Computed values

PBEsol predicts that the hafnium molybdenum nitride HfMoN (Pmn2_1) has a ρ_calc of 12.10 g/cm3, a mean distance to the closest neighbouring atom of 2.124 Å, a unit-cell edge length a of 3.058 Å, a b-axis lattice constant of 5.318 Å, a c-axis length of 4.867 Å and an average Mo-site bond length (3 nearest neighbors) of 2.121 Å.

PBE predicts that intermetallic TiTaNbCo9 (Amm2) (+2% uniaxial strain along [100]) (remark: doubtful: the cells may be in different spin or electronic states, so their differences needn't come from the stated change) has a ρ_calc of 9.831 g/cm3 and a mean lateral strain ε_lat of -0.471 %.

PBE gives Sr2TiSnO6 (P4/mbm) a ρ_calc of 5.608 g/cm3, a mean distance to the closest neighbouring atom of 2.128 Å, a unit-cell edge length a of 5.652 Å, a c-axis length of 8.118 Å and an average Ti-site bond length (6 nearest neighbors) of 1.986 Å.

PBEsol gives Cd3S2Se (P3m1) a ρ_calc of 5.128 g/cm3, a mean distance to the closest neighbouring atom of 2.544 Å, a unit-cell edge length a of 4.187 Å, a c-axis length of 20.49 Å and an average Cd-site bond length (4 nearest neighbors) of 2.564 Å.

PBEsol predicts that HfZrCrN3 (I4mm) has a ρ_calc of 9.285 g/cm3, a mean distance to the closest neighbouring atom of 2.111 Å, a unit-cell edge length a of 3.144 Å, a c-axis length of 13.16 Å and an average Cr-site bond length (6 nearest neighbors) of 2.200 Å.

PBE+D3(BJ) predicts that GeSSe (P3m1) has a ρ_calc of 4.886 g/cm3, a mean distance to the closest neighbouring atom of 2.490 Å, a unit-cell edge length a of 3.502 Å, a c-axis length of 17.64 Å and an average Ge-site bond length (6 nearest neighbors) of 2.495 Å. As measured, GeSSe (β) has a density of 3.6 g/cm³ (phase obtained by shock compression).

PBE predicts that InB3N4 (P-43m) has a ρ_calc of 5.182 g/cm3, a mean distance to the closest neighbouring atom of 1.716 Å, a unit-cell edge length a of 4.024 Å and an average B-site bond length (4 nearest neighbors) of 1.679 Å.

PBEsol gives lutetium monosulfide (F-43m) a ρ_calc of 6.739 g/cm3, a mean distance to the closest neighbouring atom of 2.549 Å, a unit-cell edge length a of 5.887 Å and a minimum distance from Lu to any other atom of 2.549 Å.